- CaAgAl<sub>4</sub> in F-43m, No. 216: PET-OMAD-S (machine-learned potential) ΔE<sub>f</sub> 0.0 eV per atom
- TiRu7 in P-6m2: DFT (r2SCAN) near-Fermi-level density of states (DOS, window half-width ≈ 0.2 eV) 0.957 states/eV per atom
- InGa2AlAs4 in P3m1: DFT (PBEsol) (remark: without LO-TO splitting) highest phonon wavenumber at q = 0 (without LO–TO splitting) 361 cm-1
- diantimony pentaselenide in Fdd2, No. 43: r²SCAN0 theoretical electronic band gap 2.7 eV
- Sb<sub>2</sub>ScAlO<sub>6</sub> in R3m, No. 160: DFT (PBEsol) mean high-frequency relative permittivity 5.109, mean long-wavelength refractive index 2.260, n<sub>e</sub> − n<sub>o</sub> -0.113
- SP<sub>2</sub>O<sub>6</sub>F<sub>2</sub> in P-3, No. 147: DFT-LDA theoretical minimum direct band gap 3.499 eV
- elemental rhodium in P6<sub>3</sub>/mmc, No. 194, -2% biaxial strain parallel to (0001): DFT (PBEsol) theoretical electronic band gap 0.0 eV [measured: unstrained Rh (Fm-3m): band gap = 0 eV (a metal, no gap)]
- Sr<sub>2</sub>BiSbO<sub>6</sub> in C2/m, No. 12: DFT (PBEsol) ΔE<sub>f</sub> -2.1 eV per atom
- LiAgCdSiSe<sub>3</sub>Te in P1, No. 1: evGW0@PBEsol theoretical minimum direct band gap 2.003 eV
- VPd2Pt in P4/mmm: DFT (PBEsol) near-Fermi-level density of states (DOS, window half-width ≈ 0.2 eV) 1.080 states/eV per atom, mean Fermi velocity ⟨v<sub>F</sub>⟩ 2.326 10⁵ m/s, near-E<sub>F</sub> spin polarization 84.18 %, max. atomic spin moment m<sub>s</sub> 1.324 μ_B
- CsRbK<sub>2</sub>I<sub>4</sub> in P2/m, No. 10: hybrid DFT (HSE06) K<sub>0</sub> 10 GPa
- MgZnSeTe in Cc, No. 9: PBEsol+D3 theoretical minimum direct band gap 1.616 eV